Within r²SCAN, FeNi4Cu in No. 47 is found to have a mean Bader basin volume (Fe) of 10.3 Å³, a mean Bader basin volume (Ni) of 11.1 Å³ and a mean Bader basin volume (Cu) of 10.8 Å³.
NiIr in Pnma was studied in r²SCAN, where its mean Bader basin volume (Ni) equals 9.7 Å³ and its mean Bader basin volume (Ir) equals 15.2 Å³.
Fe2Rh3Ir4 in No. 12 was studied in r²SCAN, where its mean Bader basin volume (Fe) equals 10.2 Å³, its mean Bader basin volume (Rh) equals 14.2 Å³ and its mean Bader basin volume (Ir) equals 15.3 Å³.
Within r²SCAN, Ag5Au4Al in P-1 is found to have a mean Bader basin volume (Ag) of 16.2 Å³, a mean Bader basin volume (Au) of 20.3 Å³ and a mean Bader basin volume (Al) of 9.2 Å³.
LuMn2Ge2 in I4/mmm was studied in r²SCAN, where its mean Bader basin volume (Lu) equals 15.5 Å³, its mean Bader basin volume (Mn) equals 13.7 Å³ and its mean Bader basin volume (Ge) equals 21.6 Å³.
Within r²SCAN, Sc4FePt3 in No. 123 is found to have a mean Bader basin volume (Sc) of 10.4 Å³, a mean Bader basin volume (Fe) of 21.5 Å³ and a mean Bader basin volume (Pt) of 25.3 Å³.
Within r²SCAN, Y2TiSi2 in P4/mbm is found to have a mean Bader basin volume (Y) of 16.4 Å³, a mean Bader basin volume (Ti) of 19.1 Å³ and a mean Bader basin volume (Si) of 27.2 Å³.
Mn2O(PO4) in No. 62 was studied in r²SCAN+U, where its mean Bader basin volume (Mn) equals 9.8 Å³, its mean Bader basin volume (P) equals 2.7 Å³ and its mean Bader basin volume (O) equals 14.5 Å³.
Within r²SCAN+rVV10, Sr10Bi4O3 in No. 139 is found to have a mean Bader basin volume (Sr) of 20.8 Å³, a mean Bader basin volume (Bi) of 58.1 Å³ and a mean Bader basin volume (O) of 17.2 Å³.
LiYPt2Ge2 in No. 164 was studied in r²SCAN, where its mean Bader basin volume (Li) equals 3.2 Å³, its mean Bader basin volume (Y) equals 15.2 Å³, its mean Bader basin volume (Pt) equals 26.0 Å³ and its mean Bader basin volume (Ge) equals 17.5 Å³.
FrK2At3 in No. 164 was studied in r²SCAN+rVV10, where its mean Bader basin volume (Fr) equals 47.7 Å³, its mean Bader basin volume (K) equals 23.8 Å³ and its mean Bader basin volume (At) equals 69.6 Å³.
Within r²SCAN, LaNi2Ag3 in No. 191 is found to have a mean Bader basin volume (La) of 22.5 Å³, a mean Bader basin volume (Ni) of 14.8 Å³ and a mean Bader basin volume (Ag) of 18.8 Å³.
Within r²SCAN, Sr3PtGa3Ge2 in No. 189 is found to have a mean Bader basin volume (Sr) of 18.4 Å³, a mean Bader basin volume (Pt) of 28.2 Å³, a mean Bader basin volume (Ga) of 20.5 Å³ and a mean Bader basin volume (Ge) of 30.1 Å³.
Within r²SCAN, TiSiAs in No. 129 is found to have a mean Bader basin volume (Ti) of 9.8 Å³, a mean Bader basin volume (Si) of 16.5 Å³ and a mean Bader basin volume (As) of 20.8 Å³.
Within r²SCAN, ZnTa2O6 in No. 150 is found to have a mean Bader basin volume (Zn) of 8.4 Å³, a mean Bader basin volume (Ta) of 9.1 Å³ and a mean Bader basin volume (O) of 12.2 Å³.
HfNCl in R-3m was studied in r²SCAN+rVV10, where its mean Bader basin volume (Hf) equals 10.9 Å³, its mean Bader basin volume (N) equals 12.8 Å³ and its mean Bader basin volume (Cl) equals 27.0 Å³.
C16H20CuN14 in No. 2 was studied in r²SCAN+rVV10, where its mean Bader basin volume (Cu) equals 10.3 Å³, its mean Bader basin volume (C) equals 7.3 Å³, its mean Bader basin volume (N) equals 15.5 Å³ and its mean Bader basin volume (H) equals 5.1 Å³.
Within r²SCAN, Li2SrHfF8 in No. 82 is found to have a mean Bader basin volume (Li) of 3.2 Å³, a mean Bader basin volume (Sr) of 15.6 Å³, a mean Bader basin volume (Hf) of 9.2 Å³ and a mean Bader basin volume (F) of 14.2 Å³.
Within r²SCAN, InPO4 in No. 20 is found to have a mean Bader basin volume (In) of 14.0 Å³, a mean Bader basin volume (P) of 2.7 Å³ and a mean Bader basin volume (O) of 16.0 Å³.
Within r²SCAN, LiCu2Sn in P63/mmc is found to have a mean Bader basin volume (Li) of 3.4 Å³, a mean Bader basin volume (Cu) of 16.2 Å³ and a mean Bader basin volume (Sn) of 24.1 Å³.
linarite (PbCu(SO4)(OH)2) was studied in r²SCAN+U+rVV10, where its mean Bader basin volume (Pb) equals 22.2 Å³, its mean Bader basin volume (Cu) equals 9.7 Å³, its mean Bader basin volume (H) equals 1.6 Å³, its mean Bader basin volume (S) equals 3.4 Å³ and its mean Bader basin volume (O) equals 14.0 Å³.
La3AgAl2 in No. 123 was studied in r²SCAN, where its mean Bader basin volume (La) equals 25.4 Å³, its mean Bader basin volume (Ag) equals 29.5 Å³ and its mean Bader basin volume (Al) equals 30.1 Å³.
Within r²SCAN, BiHfSnO6 in No. 102 is found to have a mean Bader basin volume (Bi) of 15.3 Å³, a mean Bader basin volume (Hf) of 10.2 Å³, a mean Bader basin volume (Sn) of 10.1 Å³ and a mean Bader basin volume (O) of 14.0 Å³.
KMgPaTe3 in No. 11 was studied in r²SCAN+rVV10, where its mean Bader basin volume (K) equals 22.6 Å³, its mean Bader basin volume (Mg) equals 6.9 Å³, its mean Bader basin volume (Pa) equals 25.3 Å³ and its mean Bader basin volume (Te) equals 50.3 Å³.